Compound  System  Functional  Remark  Lower limit of the common logarithm of the W(110)-to-Si3N4 uptake-rate ratio at 350 °C  Upper bound of log_10(r_W(110)/r_Si3N4), r = uptake rate, at 350 °C
bare W(110) versus amorphous Si3N4 with 4.3 NH2 and 4.3 NH per nm²  initial uptake of bis(tert-butylimido)bis(dimethylamido)molybdenum after the inhibitor (dimethylamino)trimethylsilane (100 Pa; a full layer wherever it stays), precursor at 10 Pa  transition-state theory on optB88-vdW//r2SCAN+rVV10 (no better than guessing on published processes)  r2SCAN+rVV10 missed its lab check on sticking probabilities; first steps on ideal surfaces, not a film's selectivity; one patch of a glass that a learned potential made; the limits are for a further step that takes 1 s or no time; the slab has a lower form; this approach missed its lab check on selectivity; uptake on W(110) may be too low  -16.9  -15.9